RPBE//rev-vdW-DF2 predicts that decomposition of adsorbed CHC(C)C to adsorbed CHCC and adsorbed atomic carbon on the Ru(10-15) surface (remark: not checked against measurements) has a ΔE_r (each adsorbed species calculated separately) of -1.20 eV.
PBE0-D3(BJ)/SMD//B3LYP-D4 with no outer waters predicts that [Fe(C2H9N2)(OH)(H2O)4]3+ + C2H8N2 = [Fe(C2H8N2)2(H2O)2]3+ + 3 H2O (aqueous) (ligand, in any protonation state: ethylenediamine) (remark: the same calculation in ωB97M-V/SMD missed its lab check; the method's mean absolute error on like measurements is 8.8 log units) has a log K for binding at 25 °C of 6.5.
LC-ωPBE-D3(BJ)/SMD//B3LYP-D4 predicts that H3PO4-assisted hydrolysis of the Si–Ge bond in the SiGe cluster model Si(GeH3)(OH)2-GeH3 in aqueous solution (3 further explicit waters, etchant at 1 mol/L, associative path) (remark: this method missed its lab check) has a free energy of the product complex with respect to the isolated reactants at 25 °C of -70.6 kJ/mol.
RPBE ΔSCF on r²SCAN+rVV10 geometries predicts that a C atom (bonded to 3 H and C; one of 3 alike) of intact adsorbed tBuCOOH on Mo(110) with one threefold-site O atom per two top-layer Mo atoms (2×1 periodicity) (coverage 0.89 per nm²) (remark: its lab check passed, but had no case like this; the hole is probably overscreened in this small cell; a charge-transfer final state, so the main line may lie higher) has a C 1s binding energy (referenced to the Fermi level, calibrated to one measured line) of 285.62 eV.
B3LYP-D4/C-PCM predicts that the second TS in the Si-O bond-breaking reaction of the SiO2 model cluster Si(OSiH3)2Cl-OSiH3 with HF2⁻(aq) (3 further explicit waters, etchant at 1 mol/L, associative path; at this point: H transfer) has a distance between the central Si and the leaving O of 1.818 Å and an imaginary frequency magnitude of 77 cm⁻¹.
transition-state theory on r²SCAN+rVV10 predicts that HfCl4 adsorbed on a full inhibitor layer of bis(dimethylamino)dimethylsilane (bound by SiMe2(NMe2)2 + H* → SiC4H12N* + C2H7N; 2.3 per nm²) on hydroxylated (-111) surface of monoclinic ZrO2, with 4.5 bridging OH groups per nm² (1.33 nm² cell, gas at 10 Pa) (remark: not checked against measurements; the reference layer relaxed to a lower form; with estimated vibrations) has a common logarithm of the fraction of sites occupied by the intact molecule at equilibrium at 250 °C, disregarding reactions of -9.9.
HISS + transition-state theory with a kT/h prefactor predicts that missing O atom near the interface of amorphous SiO2 with amorphous InGaZnO4 (0.3 Å into the amorphous SiO2 from interface 1, total charge 0, reaction: the O vacancy + H2 → 2 H on its cations) (remark: one path at one site in one model; may include a change elsewhere in the stack; not checked against measurements) has a log10 k_f (k_f in s⁻¹, ZPE-corrected) at 125 °C of -3.1, a log10 k_f (k_f in s⁻¹, ZPE-corrected) at 400 °C of 3.7, a log10(k_reverse [s⁻¹]) at 125 °C, incl. ZPE of -18.9 and a log10(k_reverse [s⁻¹]) at 400 °C, incl. ZPE of -5.7.
DFT-r2SCAN predicts that a Ga atom (neighbours O at 1.80, 1.82, 1.85 and 1.92 Å; nearest metal Ga at 2.93 Å; 2.25 Å from the defect) at an O vacancy holding one H (charge 0; as H on metal; the missing O was bonded to 3 Ga; nearest metals Ga at 1.1 Å, Ga at 1.8 Å, Ga at 3.0 Å, Ga at 3.5 Å and Ga at 3.7 Å) in amorphous Ga2O3 (remark: a learned potential made the glass; this form is never the stable one in HSE06) has a s-orbital spin population in the atom's PAW sphere of -0.001 electrons, an α minus β p-electron population in the atom's PAW sphere of -0.001 electrons and a spin-up minus spin-down d occupation in the atom's PAW sphere of 0.003 electrons.
DFT-r2SCAN predicts that a Ga atom (bonded to 4 O at 1.82 to 1.85 Å) (the lower in coupling of 2 such) in amorphous In-Ga oxide (In:Ga = 1:5) (defect-free, quenched sample 2) (remark: such values missed their lab check; a learned potential made the glass) has a ⁷¹Ga quadrupolar coupling constant C_Q of -9.4 MHz and an asymmetry η_Q of the quadrupole coupling tensor of 0.70.
optB88-vdW//r²SCAN+rVV10 gives the reaction [C5H7O2]* + HfCpCl3 → Cl* + [C5H7O2]Hf(C5H5)Cl2* (HfCpCl3 = trichloro(cyclopentadienyl)hafnium) at a full inhibitor layer of acetylacetone (enol) (bound by Hacac → C5H7O2* + ½ H2; 2.7 per nm²) on bare (111) face of copper (1.48 nm² cell) (remark: not checked against measurements; a product has no bond to the surface, and might desorb) an energy change of reaction from isolated reactants to adsorbed products of -2.11 eV.
HSE06-D3//r²SCAN+rVV10 predicts that N2H4 on AlN(0001) terminated by a 3:1 mix of NH2 and NH3 on the top Al atoms (coverage 1.00 per nm², intact) (remark: not checked against measurements; the slab has an unscreened polarization field) has an adsorption energy (negative if bound) of -0.37 eV.
r²SCAN-D4//ωB97X-D3(BJ) gives the gas-phase dissociation ZnMe(NMe2) → Zn(NMe2) + CH3 (remark: not checked against measurements) a bond strength (BDE, 0 K) of 3.01 eV.
r²SCAN-D4//ωB97X-D3(BJ) predicts that the gas-phase dissociative ionization e⁻ + AsH2(iPr) → AsH(iPr) + H⁺ + 2 e⁻ (remark: not checked against measurements) has a 0 K thermochemical threshold energy of 16.62 eV.
transition-state theory on HSE06-D3(BJ)//r²SCAN+rVV10 gives the reaction C6H6N* + H2O → aniline + OH* at a full inhibitor layer of aniline (bound by aniline + OH* → C6H6N* + H2O; 3.6 per nm²) on wz-CoO(0001) with 5.7 bridging OH nm⁻², as a model of the native oxide on cobalt (1.40 nm² cell, gas at 10 Pa) (remark: r2SCAN+rVV10 missed its lab check on layers' densities and losses; includes a rearrangement of the surface) an Arrhenius activation energy referenced to the adsorbed state at 250 °C of 0.30 eV and a log k (base 10, k in s⁻¹) for the surface reaction from the adsorbed state at 250 °C of 10.1.
PBE0-D3(BJ) gives the gas-phase reaction Al(OtBu)3 + H2S → Al(OtBu)2(SH) + tBuOH (remark: not checked against measurements; the saddle lies below the separated products; the reactants first form a complex; the barrier from the reactants' complex may be much higher) an enthalpy of activation at 298 K (one step, relative to separated reactants) of -39.9 kJ/mol and an entropy of the transition state relative to the separated reactants at 298 K and 1 bar, single step of -154 J/(mol K).
ωB97M-V//ωB97X-D3(BJ) predicts that dissociative electron capture by Al(NH2)3 in the gas phase giving Al(NH2)2 + NH2⁻ (remark: not checked against measurements) has a 0 K thermochemical threshold energy of 4.03 eV.
rev-vdW-DF2 gives Ir(111)-adsorbed Si(CH3)2(OC(CF3)(CHC(CF3)(O))) a longest carbon-carbon bond length in the adsorbate of 1.54 Å and a largest C-F bond length inside the adsorbate of 1.36 Å.
DFT-HSE06 gives a vacancy of O next to a vacancy of O in HfSiO4 in I41/amd (charge -3, spin 1/2, about C1 symmetry, nucleus: O with 1 Si at 1.62 Å and 2 Hf at 2.09 to 2.26 Å, 2.26 Å from the atom with the most spin) a ¹⁷O A_iso of -7.82 MHz, an anisotropic part b of the ¹⁷O hyperfine interaction (A∥ = a_iso + 2b) of -4.31 MHz, a ¹⁷O NQCC of -3.21 MHz, an asymmetry of the EFG tensor of 0.81, an atomic spin population (Voronoi partitioning) of 0.045 electrons and a s-orbital spin population in the atom's PAW sphere of 0.001 electrons.
HSE06 at r²SCAN's lattice gives interstitial H next to interstitial O in bixbyite In2O3 in Ia-3 (charge -1, C3 symmetry, local vibrational mode: the 3rd highest of 5, 2-fold degenerate) (remark: its lab check passed, but had no case like this) a harmonic wavenumber of 716 cm⁻¹.
r²SCAN+rVV10 predicts that a free-standing (111) film of 3 cation layers cut from polar orthorhombic (Pca21) Hf0.5Zr0.5O2 (polar axis c, Hf and Zr in alternate planes, with 4 H2O taken up on each face per 45 Å² cell) (remark: not checked against measurements; some molecules are loosely bound and turn easily; sensitive to the arrangement of H; the k-mesh can miss a band edge) has an ionization energy I at the face with positive polarization charge of 5.26 eV, an ionisation energy at the polarisation's negative face of 7.64 eV, an EA of the positively polarized surface of 1.07 eV, an electron affinity of the negative polar surface of 3.45 eV and a calculated band gap (counting any surface states) of 4.2 eV.
rev-vdW-DF2 predicts that C2H2 on bare CoSi2(111) terminated by a Si-Co-Si trilayer (coverage 0.91 per nm², intact) has a shortest bond from adsorbate C to surface Si of 1.88 Å.
B2GP-PLYP-D3(BJ)//ωB97X-D3(BJ) predicts that the gas-phase dissociative ionization e⁻ + Ti(OH)3 → Ti(OH)2 + OH⁺ + 2 e⁻ (remark: not checked against measurements) has a 0 K thermochemical threshold energy of 17.99 eV.
DFT-r2SCAN gives the TiN(001)/Cu(111) (rock-salt/fcc) heterostructure (listed from the bottom up, matched at 3:5 surface cells, strained by up to 1.7%, each crystal's close-packed rows turned from the last one's by 14°) (remark: this method missed its lab check; an idealized interface) an interfacial work of adhesion between the TiN underlayer and the Cu overlayer of 1.32 J m⁻².
transition-state theory on optB88-vdW//r²SCAN+rVV10 predicts that aniline adsorbed on Si(100) (2×1) reconstructed surface with every dimer atom capped by one H (1.18 nm² cell, gas at 10 Pa) (remark: not checked against measurements) has a common logarithm of the fraction of sites occupied by the intact molecule at equilibrium at 250 °C, disregarding reactions of -8.0.